Computed values

gaseous MgF2, name: magnesium difluoride
functional: ωB97X-D3(BJ)
q_Hirshfeld(Mg): 0.88 e
Hirshfeld charge on each F atom: -0.44 e

the reaction C2* → 2 C* on Si-terminated PtSi(011) (axes b < a < c)
functional: optB88-vdW//rev-vdW-DF2
remark: not checked against measurements
surface reaction energy ΔE, each adsorbate in its own cell: 1.84 eV

Al(C2H5)3Br_ads → Al(C2H5)3_ads + Br_ads on aluminum-terminated Al3Ti(110)
functional: harmonic transition-state theory on rev-vdW-DF2
remark: this method missed its lab check on barriers; a reactant or product has no intact minimum
log10(kf/s⁻¹) at 200 °C: 9.2
log10(kf/s⁻¹) at 300 °C: 9.9
log10(kf/s⁻¹) at 400 °C: 10.4

InGaZnO4 [P2/m], Se on O's site, Ga and Zn ordered in rows, charge +4, on the O site with 1 Ga at 1.94 Å and 3 In at 2.21 to 2.23 Å
functional: r²SCAN
QTAIM charge of a single O atom 2.8 Å away from the defect centre: -1.28 e
average net Bader charge of 3 oxygen atoms at a distance of 3.1 Å from the defect centre: -1.28 e
QTAIM charge of a single In atom 3.1 Å away from the defect centre: 1.89 e
QTAIM charge of a single O atom 3.3 Å away from the defect centre: -1.25 e
QTAIM charge of a single O atom 3.4 Å away from the defect centre: -1.27 e
QTAIM charge of a single Zn atom 3.4 Å away from the defect centre: 1.34 e

bilayer of a-Al2O3 on top of a-SiO2, Si atom (bonded to 3 O at 1.64 to 1.72 Å and 1 Al at 2.40 Å; 3.1 Å from the defect's centre; 0.4 Å into the amorphous Al2O3 from the interface) at an O vacancy with added F (charge -1; 1.1 Å into the amorphous Al2O3 from the interface) in a stack
functional: HSE06 ΔSCF
remark: atoms' shifts narrowly missed their lab check; one small model of the interface; atoms move off their sites; the frozen core made Si's shifts 12% too large in test molecules
Si 2p core-level shift (CLS) referenced to the same atom in the defect-free cell: -1.85 eV

amorphous In-Ga-Zn oxide (In:Ga:Zn = 5:1:3), In atom (bonded to 5 O; 3.76 Å from the defect) at interstitial H (charge -1; as H on metal; nearest metals In at 1.8 Å, In at 2.3 Å, In at 2.4 Å, Zn at 2.7 Å and In at 3.4 Å)
functional: HSE06 on r2SCAN geometries
remark: such values missed their lab check, which had only other elements; a learned potential made the glass; usually not the lowest form at this charge; includes a lasting rearrangement of the glass; the sign means little, as η is near 1
¹¹⁵In nuclear quadrupole coupling constant (C_Q): 259 MHz

gaseous BeCl2, name: beryllium dichloride
functional: r2SCAN-D4//ωB97X-D3(BJ)
remark: not checked against measurements
IP_vert: 11.66 eV
adiabatic ionisation energy: 11.67 eV
AEA: 0.41 eV
vertical electron detachment energy of the anion: 1.42 eV

amorphous InGaZnO_x (In/Ga/Zn molar ratio 4/1/1), O atom (bonded to 3 In and 1 Zn; 3.44 Å from the defect) at interstitial H (charge -1; as a hydroxyl; nearest metals In at 2.5 Å, Zn at 2.6 Å, In at 2.7 Å, In at 2.7 Å and In at 3.0 Å)
functional: HSE06 on r2SCAN geometries
remark: such values missed their lab check; a learned potential made the glass; it may ionize in a larger cell; metals trap two of the electrons, and in HSE06 such forms are almost never as stable as charge +1
¹⁷O QCC (C_Q): 2.81 MHz

the reaction NiCl* → Ni* + Cl* on Al/Ni-terminated NiAl(110) precovered with 7.5 AlCl per nm², 0.94 nm² cell
functional: RPBE//rev-vdW-DF2
remark: the layer rearranges into a higher form than its reference, and a lower one may exist; an adsorbed state may be short-lived; the barrier may be far too high, as the top wasn't joined to the reactant; no saddle, as the path falls straight to the products
peak energy of the proposed pathway relative to the adsorbed products at infinite separation: 1.11 eV

gas-phase ion-pair formation e⁻ + SiH2(NEt2)2 → SiH2(NEt2)⁻ + NEt2⁺ (rearranged) + e⁻
functional: ωB97M-V//ωB97X-D3(BJ)
remark: not checked against measurements
thermochemical threshold Eth(0 K): 7.91 eV

clean (10-10) surface of AlN, surface N atom (bonded to 3 Al, and to Si of the adsorbate; 0.2 Å above the adsorbate-free surface's top heavy atom) beside reacted SiMe3(NMe2) (split into C4H12NSi (on Al and N) and CH3 (on Al)), adsorption density 1.08 nm⁻²
functional: HSE06 ΔSCF on r2SCAN+rVV10 geometries
remark: its lab check passed, but had no case like this; other products may be lower
N 1s BE (vs. E_vac of the adsorbate-free surface, one-point calibration to experiment): 402.11 eV
N 1s chemical shift referenced to the substrate's own N 1s line: 0.99 eV

Ir_3/ZrN(100) (clean surface), best structure from the search, no reaction with the substrate
functional: RPBE
remark: the same calculation in r2SCAN+rVV10 missed its lab check; the program warned about an electronic state
binding energy per atom relative to isolated adatoms (positive = bound): 0.56 eV
energy to remove one atom from the cluster as an isolated adatom: 1.12 eV
E/atom above the bulk metal: 1.14 eV
cluster binding energy per atom with respect to atoms in vacuum (> 0 if bound): 5.39 eV

chlorine-terminated silicon (100)-(2×1) with singly capped dimer atoms and 3.4 × 10¹⁴ cm⁻² of fluorine in place of chlorine, recoil ejection of SiF from the surface, COM kick to SiF along the outward normal, E_recoil = 8.091 eV, 3 Si-Si bonds to slab, group's Si at depth 1.93 Å from topmost atom, A_cell = 1.18 nm², T = 0 K, one run
functional: r2SCAN molecular dynamics
force on the SiF group directed back towards the surface at 9.19 fs: 3.52 eV/Å
force on the SiF group directed back towards the surface at 19.33 fs: 4.75 eV/Å
force on the SiF group directed back towards the surface at 31.72 fs: 2.38 eV/Å
force on the SiF group directed back towards the surface at 47.55 fs: 0.93 eV/Å
force on the SiF group directed back towards the surface at 66.97 fs: 1.04 eV/Å
force on the SiF group directed back towards the surface at 85.9 fs: 0.98 eV/Å

O_i in a-In2O3, at a site where it relaxes in charge state 0 to a peroxide ion, with O–In bonds of 2.12 and 2.20 Å on one O and 2.17 and 2.21 Å on the other
functional: HISS
remark: a learned potential made the glass; not checked against measurements, and a related check on crystals missed; a single hole may be bound too weakly; one site in one model
effective correlation energy U: -1.15 eV

hydroxylated bixbyite Y2O3(111), with 3.1 bridging OH per nm², after replacing 1.0 OH per nm² by Cl, 1.94 nm² cell
functional: r2SCAN+rVV10
valence-band maximum (VBM) of the upper half-slab on the absolute vacuum scale: -5.79 eV
vacuum-referenced CBM projected on the upper half of the slab: -1.51 eV

gaseous BEt2Cl⁺, doublet, cation of: chlorodiethylborane
functional: ωB97X-D3(BJ)
q_Hirshfeld(B): 0.26 e
net charge on each ethyl moiety from Hirshfeld population analysis: 0.31 e
q_Hirshfeld(Cl): 0.12 e
Hirshfeld ρs(B): 0.17
Hirshfeld spin population on each ethyl ligand: 0.37
Hirshfeld ρs(Cl): 0.09